Formula & Theory & Remark & Reaction energy with each species adsorbed separately [eV] \\
\hline
the reaction CH2C(C)CH* + O* → CH2C(C)C* + OH* on Ru(0001) & r2SCAN+rVV10//rev-vdW-DF2 & not checked against measurements & 0.94 \\